DFT results

| Crystal | Symmetry | Case | Functional | Remark | Result |
|---|---|---|---|---|---|
| Ta2AlCo5 | C222 | +2.4% uniaxial strain along [100], other dimensions held | r²SCAN | - | near-Fermi-level density of states (DOS, window half-width ≈ 0.2 eV) 0.550 states/eV per atom; spin polarisation of the electronic states near the Fermi level -34.62 %; maximum local spin moment 1.606 μ_B; E(ε) − E(0) 7.156 meV per atom; applied uniaxial stress (σ > 0 for tension) 7.608 GPa |
| ZrWS2Te2 | P3m1 | - | r2SCAN+rVV10 | - | near-Fermi-level density of states (DOS, window half-width ≈ 0.2 eV) 0.301 states/eV per atom |
| tetragonal ScTiCu | P4/nmm, no. 129 | - | PBEsol+SOC | - | near-Fermi-level density of states (DOS, window half-width ≈ 0.2 eV) 1.350 states/eV per atom |
| monoclinic CaY3Pt4Mg2 | C2, no. 5 | - | r²SCAN | - | near-Fermi-level density of states (DOS, window half-width ≈ 0.2 eV) 0.563 states/eV per atom |
| monoclinic Nb4C2SeSTe2 | Cm, no. 8 | ε_biax = +1.5% in the (100) plane, all other strains zero | rVV10 | - | near-Fermi-level density of states (DOS, window half-width ≈ 0.2 eV) 0.213 states/eV per atom; E(ε) − E(0) 6.727 meV per atom; direction-averaged in-plane stress σip (positive for tension) 3.747 GPa |
| rhombohedral RbErTe2 | R-3m, no. 166 | - | LDA | - | near-Fermi-level density of states (DOS, window half-width ≈ 0.2 eV) 4.404 states/eV per atom; average Fermi velocity 0.340 10⁵ m/s; spin polarisation of the electronic states near the Fermi level -94.41 %; maximum local spin moment 2.561 μ_B |
| rhombohedral Ga4AlAsBi4 | R3m, no. 160 | with the lattice vectors of Ga4AlAsSb4 | GGA-PBEsol | - | near-Fermi-level density of states (DOS, window half-width ≈ 0.2 eV) 0.076 states/eV per atom |
| tetragonal MgLa2Zn3Al4 | P-4m2, no. 115 | - | GGA-PBEsol | - | near-Fermi-level density of states (DOS, window half-width ≈ 0.2 eV) 0.305 states/eV per atom; modulus of rigidity (Hill average) 49.41 GPa; E_Hill 120.7 GPa; second-order elastic constant C11 129.4 GPa; second-order elastic constant C12 32.43 GPa; second-order elastic constant C13 52.58 GPa |
| Cu4PtAl5 | P4/mmm | on the lattice of Ir4PtAl5 | GGA-PBEsol | - | near-Fermi-level density of states (DOS, window half-width ≈ 0.2 eV) 0.305 states/eV per atom |
| orthorhombic PdIn3 | Cmcm, no. 63 | - | GGA-PBEsol | - | near-Fermi-level density of states (DOS, window half-width ≈ 0.2 eV) 0.351 states/eV per atom |
| orthorhombic Al2Sn2Se3S | Fmm2, no. 42 | under uniaxial strain of -4.5% in the [010] direction, other dimensions fixed | HSE | - | near-Fermi-level density of states (DOS, window half-width ≈ 0.2 eV) 0.213 states/eV per atom; E(ε) − E(0) 8.475 meV per atom; applied uniaxial stress (σ > 0 for tension) -2.598 GPa |
| NiAs-type IrSn | - | under 6 GPa pressure | r2SCAN+SOC | - | near-Fermi-level density of states (DOS, window half-width ≈ 0.2 eV) 0.405 states/eV per atom; average Fermi velocity 7.327 10⁵ m/s |
| cubic HfNiZn2 | F-43m, no. 216 | with the lattice vectors of HfPdZn2 | GGA-PBEsol | - | near-Fermi-level density of states (DOS, window half-width ≈ 0.2 eV) 0.489 states/eV per atom; average Fermi velocity 3.973 10⁵ m/s; maximum local spin moment 0.000 μ_B |
| orthorhombic SrCa2Ga4 | Immm, no. 71 | +2.4% biaxial strain parallel to (001) | HSE | - | near-Fermi-level density of states (DOS, window half-width ≈ 0.2 eV) 0.404 states/eV per atom; E(ε) − E(0) 8.846 meV per atom; direction-averaged in-plane stress σip (positive for tension) 2.067 GPa |
| tetragonal CoPdNi2 | P4/mmm, no. 123 | - | r²SCAN | - | near-Fermi-level density of states (DOS, window half-width ≈ 0.2 eV) 1.217 states/eV per atom; average Fermi velocity 2.834 10⁵ m/s; spin polarisation of the electronic states near the Fermi level -76.34 %; maximum local spin moment 2.163 μ_B |
| tetragonal Li4In3Ga | P4/mmm, no. 123 | with the lattice vectors of Mg4In3Ga | r²SCAN | - | near-Fermi-level density of states (DOS, window half-width ≈ 0.2 eV) 0.327 states/eV per atom |
| tetragonal MoSi | P4/nmm, no. 129 | - | HISS | - | near-Fermi-level density of states (DOS, window half-width ≈ 0.2 eV) 0.206 states/eV per atom; average Fermi velocity 6.231 10⁵ m/s |
| tetragonal ScTiNi2 | P4/mmm, no. 123 | - | GGA-PBEsol | - | near-Fermi-level density of states (DOS, window half-width ≈ 0.2 eV) 0.978 states/eV per atom; average Fermi velocity 3.249 10⁵ m/s; intraband plasma frequency ωp (isotropic average) 4.973 eV; Drude plasma frequency for light polarized in the basal plane 5.433 eV; free-carrier plasma energy in the c direction 3.894 eV; direction-averaged ρλ 7.558 10⁻¹⁶ Ω m² |
| Ti4Cr | I4/m | - | vdW-DF-C09 | - | near-Fermi-level density of states (DOS, window half-width ≈ 0.2 eV) 1.396 states/eV per atom |
| ZrGaAl2 | I4/mmm | - | HSE | - | near-Fermi-level density of states (DOS, window half-width ≈ 0.2 eV) 0.244 states/eV per atom; average Fermi velocity 8.437 10⁵ m/s; modulus of rigidity (Hill average) 88.80 GPa; E_Hill 209.9 GPa; second-order elastic constant C11 200.4 GPa; second-order elastic constant C12 102.4 GPa |
| hexagonal Au2Ag3In | P-6m2, no. 187 | - | LDA | - | near-Fermi-level density of states (DOS, window half-width ≈ 0.2 eV) 0.261 states/eV per atom |
| YNbSn | P4/nmm | - | HSE | - | near-Fermi-level density of states (DOS, window half-width ≈ 0.2 eV) 0.873 states/eV per atom |
| Ti2InZn | P4/mmm | - | MS1 | - | near-Fermi-level density of states (DOS, window half-width ≈ 0.2 eV) 1.051 states/eV per atom; average Fermi velocity 2.463 10⁵ m/s |
| cubic NiAlGe | F-43m, no. 216 | uniaxial [110] strain of +2.4% | WC | - | near-Fermi-level density of states (DOS, window half-width ≈ 0.2 eV) 0.346 states/eV per atom; average Fermi velocity 8.690 10⁵ m/s |
| tetragonal Sc3PtIn2 | P4/mmm, no. 123 | - | PBEsol+SOC | doubtful | near-Fermi-level density of states (DOS, window half-width ≈ 0.2 eV) 0.630 states/eV per atom |
| tetragonal MgNi2AuN | P4/mmm, no. 123 | - | LDA | - | near-Fermi-level density of states (DOS, window half-width ≈ 0.2 eV) 0.728 states/eV per atom |
| tetragonal WMoSn | I4/mmm, no. 139 | -1% biaxial strain parallel to (001) | WC | - | near-Fermi-level density of states (DOS, window half-width ≈ 0.2 eV) 0.339 states/eV per atom |
| W2RuAg | Cmmm | - | LDA (VWN) | - | near-Fermi-level density of states (DOS, window half-width ≈ 0.2 eV) 0.655 states/eV per atom |
| monoclinic W7Cu | C2/m, no. 12 | - | AM05 | - | near-Fermi-level density of states (DOS, window half-width ≈ 0.2 eV) 0.495 states/eV per atom |
| orthorhombic ScMo2B4 | Immm, no. 71 | - | WC | - | near-Fermi-level density of states (DOS, window half-width ≈ 0.2 eV) 0.243 states/eV per atom |
| TiSnTe4 | P3m1 | on the lattice of ZrSnTe4 | LDA | - | near-Fermi-level density of states (DOS, window half-width ≈ 0.2 eV) 0.601 states/eV per atom |
| orthorhombic Co3In2Ge2 | Immm, no. 71 | - | LDA | - | near-Fermi-level density of states (DOS, window half-width ≈ 0.2 eV) 0.604 states/eV per atom |